| crystal | space group | system | functional | remark | result |
|---|---|---|---|---|---|
| a single Ru adatom on Cu(111) with Ag in a quarter of its top layer | - | - | r2SCAN+rVV10 | the added element's arrangement is assumed | distance to the nearest Cu atom (at the easiest hop's saddle) 2.31 Å; height above the clean surface's outermost atom (at the easiest hop's saddle) 1.60 Å; Bader charge (at the easiest hop's saddle) 0.14 e; magnitude of its Hirshfeld spin moment (at the easiest hop's saddle) 2.66 μB |
| gas-phase silylation reaction InCl₃ + SiH₄ → In(SiH₃)Cl₂ + HCl | - | - | ωB97X-D3(BJ) | - | In-Si distance (new bond in the first product) 2.52 Å; In-Si Mayer bond order (new bond in the first product) 0.94; Hirshfeld charge on the In in the first product 0.52 e; H-Cl distance (new bond in the second product) 1.28 Å; H-Cl Mayer bond order (new bond in the second product) 0.99 |
| amorphous InZnO_x (In/Zn = 1/3) | - | O atom (bonded to 1 In and 3 Zn; 3.06 Å from the defect) (the lower in coupling of 2 such) at an O vacancy (charge +2; the missing O was bonded to 1 In and 3 Zn; nearest metals In at 2.1 Å, Zn at 2.3 Å, Zn at 2.7 Å, Zn at 3.1 Å and Zn at 3.2 Å) | r2SCAN | such values missed their lab check; a learned potential made the glass | quadrupole coupling C_Q of ¹⁷O -2.20 MHz; field-gradient asymmetry η 0.26 |
| Si0.5Ge0.5(100)-(2×1), with one H on each dimer atom | - | etch step (*Si)GeH3 + H(g) → *Si• + GeH4(g) (H• breaking the last Ge-Si back bond, from the Ge side; once the site has reacted with 2 H2), at a site where one Ge atom starts bonded to H at 1.53, H at 1.53, H at 1.54, Si at 2.39 Å, 1.22 nm² cell | HSE06-D3(BJ)//r2SCAN+rVV10 | this method missed its lab check on barriers; no saddle was found; one random arrangement of the alloy; semilocal DFT tends to lower or remove radicals' barriers | overall barrier (largest rise from any state to a later one, desorption included) 0.37 eV |
| adatom of hafnium on C49 HfSi₂(001) with both Hf and Si in the outermost layer | - | ideal cut | PBEsol + transition-state theory with r2SCAN vibrations | the same calculation in r2SCAN missed its lab check on pure metals' adatoms; its lowest form is Hf on Si's site plus Si adatom; a lower path may exist; uses lower magnetic states in which it wasn't relaxed; this ideal face wouldn't be stable in equilibrium | log10 of the defect's own diffusion coefficient in cm²/s at 300 °C (across [100]) -29.9; log10 of the surface mass-transport diffusivity δD in cm³/s at 100 °C (across [100], stoichiometric crystal) -80.4; log10 of the surface mass-transport diffusivity δD in cm³/s at 300 °C (across [100], stoichiometric crystal) -55.2; log10 of the surface mass-transport diffusivity δD in cm³/s at 400 °C (across [100], stoichiometric crystal) -48.2 |
| hydroxylated HfO₂ (monoclinic) (1̄11), 2.3 terminal + 2.3 bridging OH/nm^2 | - | reaction O-H* + Hf(NMe2)4 → O-Hf(NMe2)3* + HNMe2 (first ligand exchange), 1.31 nm² cell | RPBE//r2SCAN+rVV10 | r2SCAN+rVV10 missed its lab check on barriers; includes a rearrangement after desorption | overall barrier (largest rise from any state to a later one, desorption included) 0.97 eV |
| amorphous Ga-Zn oxide (Ga:Zn = 5:1) | - | O atom (bonded to 3 Ga; 3.36 Å from the defect) at interstitial H (charge +1; as a hydroxyl; nearest metals Ga at 2.3 Å, Ga at 2.4 Å, Zn at 2.4 Å, Ga at 2.7 Å and Ga at 2.8 Å) | r2SCAN | such values missed their lab check; a learned potential made the glass | quadrupole coupling C_Q of ¹⁷O 3.38 MHz; field-gradient asymmetry η 0.37 |
| gas-phase TS for protolytic formation of SiI(CH₃)₃ from SiCl(CH₃)₃ and HI with release of HCl | - | singlet path | ωB97X-D3(BJ) | - | Si-Cl distance (breaking bond) 2.58 Å; Si-Cl Mayer bond order (breaking bond) 0.45; H-I distance (breaking bond) 2.09 Å; H-I Mayer bond order (breaking bond) 0.28; Si-I distance (forming bond) 2.93 Å; Si-I Mayer bond order (forming bond) 0.54 |
| one S atom on free-standing pristine hexagonal bilayer SiO2 | - | at the transition state for passing through | r2SCAN+rVV10 | - | harmonic wavenumber of the guest with the sheet held still (highest mode) 211 cm-1; harmonic wavenumber of the guest with the sheet held still (2nd highest mode) 206 cm-1 |
| interstitial C at the 104° (2 3̄ 5)/(1̄ 0 1̄) asymmetric grain boundary in MnP-type NiSi | - | site ranked 76 of 147 from the most stable by a learned potential, 0.79 solute atoms per nm² | RPBE | not checked against measurements; may depend on the cell's size | segregation energy from its most stable site in bulk NiSi (negative if bound) -0.15 eV |
| 4H-carborundum | P6₃mc | interstitial hydrogen (Hᵢ), 4H polytype, charge +1, no free-carrier scattering, 1e20 defects/cm³, averaged over directions | HSE06 (partly with r2SCAN force constants) + T-matrix and Boltzmann transport | the same calculation in r2SCAN missed its lab check on dopants that give free carriers; the defect's scattering is probably a little low; rough, as an atom is too loosely held to be harmonic | reduction of the lattice thermal conductivity at 300 K 49 %; added thermal resistivity at 300 K 2.0 m K/kW |
| reaction Hf(N(CH3)2)3N* → Hf(N(CH3)2)3* + N* on Hf/N-terminated HfN(100) | - | - | optB88-vdW//rev-vdW-DF2 | the same calculation in rev-vdW-DF2 missed its lab check; the program warned about an electronic state | activation barrier from the adsorbed reactant 2.94 eV |
| ion-pair production in the gas phase (e + FeI₃ → FeI₂⁺ + I⁻ + e) | - | - | r2SCAN-D4//ωB97X-D3(BJ) | not checked against measurements; a ground state's spin is unsure | thermochemical threshold energy at 0 K 7.54 eV |
| the aqueous half-reaction [PtCl2(OH)2(H2O)2] + 2 H⁺ + 2 e⁻ ⇌ [PtCl2(H2O)2] + 2 H2O | - | - | ωB97M-V/SMD//B3LYP-D4 with no outer waters | this method missed its lab check; the method's mean absolute error on like measurements is 0.49 V | standard reduction potential vs SHE 1.24 V |
| the reaction CH3CHCH2* → CH2CHCH2* + H* on Ir(211) | - | - | RPBE//rev-vdW-DF2 | - | activation barrier from the adsorbed reactant 0.24 eV; energy of the transition state relative to the gas-phase reactant -0.85 eV |
| P-4m2 Si₃Ge with 7.5×10²⁰ N atoms/cm³ occupying 6.25% of the Ge positions | - | ordered alloy, periodic array of neutral dopants, at the undoped r2SCAN lattice, site symmetry m, no spin-orbit coupling | LAK on r2SCAN geometries | not checked against measurements; another form is close in energy, and other methods may prefer it; other states lie between the host-like edges | calculated gap between the doped cell's filled and empty bands (at the sampled k-points) 0.696 eV |